First-principles data

At the optB88-vdW//rev-vdW-DF2 level, Al–ligand bond cleavage in adsorbed Al(N(CH3)2)3Cl yielding surface-bound Al(N(CH3)2)2Cl and N(CH3)2 fragments on Al-terminated RuAl(100) (remark: this method puts whole depositions too far uphill) shows a reaction energy with each species adsorbed separately of -0.09 eV. According to HISS, amorphous indium gallium oxide (1:1 In:Ga) with one O replaced by F (at an O site originally bonded to In at 2.05 Å, In at 2.06 Å, In at 2.09 Å) (remark: a learned potential made the glass; not checked against measurements; one site in one model) has a reaction energy ΔE for V_O (charge 0) + ½F2 → filled site (charge +1) with E_F at the conduction band minimum (negative if favourable) of -3.89 eV and a reaction energy ΔE for V_O (charge +2) + ½F2 → filled site (charge +1) with E_F at the conduction band minimum (negative if favourable) of -6.02 eV. According to PBEsol, the Σ9 (771)/(-5-57)[1-10] asymmetric tilt grain boundary in diamond-cubic Si (remark: not checked against measurements; a lower structure may exist; may depend on the cell's size) has a work of separation of 2.66 J m-2. According to transition-state theory on r2SCAN+rVV10, H2 adsorbed on a-Al2O3 (OH coverage 7.2 nm⁻²) after O-H(surf) + Ru(PhEt)(Et-chd)(g) → O-Ru(PhEt)(Et-chd·H)(surf) (1.11 nm² cell) (remark: not checked against measurements; one patch of a glass that a learned potential made; the slab has a lower form) has an Arrhenius E_a for molecular desorption at 250 °C of 0.02 eV, a log₁₀ of the Arrhenius prefactor for desorption of the intact molecule, in s⁻¹, at 250 °C of 12.8, a base-10 logarithm of the rate constant for desorption of the intact molecule in s⁻¹ at 150 °C of 12.6, a base-10 logarithm of the rate constant for desorption of the intact molecule in s⁻¹ at 250 °C of 12.7, a base-10 logarithm of the rate constant for desorption of the intact molecule in s⁻¹ at 350 °C of 12.7 and a base-10 logarithm of the rate constant for desorption of the intact molecule in s⁻¹ at 450 °C of 12.7. According to CCSD(T)//ωB97X-D3(BJ), the NH2⁺ + MoF5 + 2e⁻ fragmentation channel of gas-phase MoF5(NH2) under electron impact (remark: not checked against measurements; some of this molecule's thresholds have a large triples correction) has a minimum energy thermochemically required for the reaction at 0 K of 13.41 eV. At the r2SCAN+rVV10 on r2SCAN geometries level, an extra Ca atom in hydrogenated amorphous silicon carbonitride (SiCN:H) with 39% H (charge 0, mean over cells) (remark: not checked against measurements; the glass is a bond-switching model; a lower path may be missing) shows an overall barrier to travel 10 Å from the most stable position of 2.57 eV. At the DLPNO-CCSD(T)/CBS//B3LYP-D4 plus ωB97M-V/SMD solvation level, HF + Si(OH)3(OHfF3) → Si(OH)4 + HfF4 (in water) (undissociated molecules at 1 mol/L in pure water, no explicit solvent) (remark: checked against only a few measurements; the continuum hydrates HF too weakly) shows a Gibbs free energy change for the reaction at 25 °C of -33.5 kJ mol⁻¹. According to PBEsol on rescaled r2SCAN geometries, the substitutional Mn-Mn pair on Co sites in Co (Fm-3m) (108-site supercell, 4.31 Å apart, on lattice sites 4.30 Å apart, sharing 2 host neighbours, parallel moments) (remark: the same calculation in r2SCAN missed its lab check on indium's pairs in Cu and Ag) has a binding energy of the complex (positive if association is favoured) of -0.026 eV.